Simulation summary

ordered AlP0.5Sb0.5 [Pmc21, orthorhombic], -1.2% [001] uniaxial strain | r²SCAN | frequency of the lowest Γ-point optical mode (negative values denote imaginary frequencies) 57.32 cm^-1
CsRbCl2 [P4/mmm] | PET-MAD-S 1.6+D3(BJ) (machine-learned potential) | frequency of the lowest Γ-point optical mode (negative values denote imaginary frequencies) 51.38 cm^-1 | average κL at 300 K 1.111 W m-1 K-1 | 300 K lattice thermal conductivity (LTC) transverse to the c axis 1.155 W m-1 K-1 | lattice contribution to the c-axis thermal conductivity at 300 K 1.021 W m-1 K-1 | mean κ_lat of the monoisotopic crystal at T = 300 K 1.113 W m-1 K-1
ordered Ba0.8Ca0.2Se [R-3m, rhombohedral], fixed Ba4CaTe5 cell | HSE06 | frequency of the lowest Γ-point optical mode (negative values denote imaginary frequencies) 25.73 cm^-1
HfN2O6F2 [P-3m1] | HSE06+D3 | frequency of the lowest Γ-point optical mode (negative values denote imaginary frequencies) -118.5 cm^-1